DFT (r2SCAN) run on BN (F-43m, #216), N_i, charge 0, D2 but nearly D2d symmetry finished: N-N bond distance at the defect site = 1.268 Å, total spin moment m_spin = 1 Bohr magnetons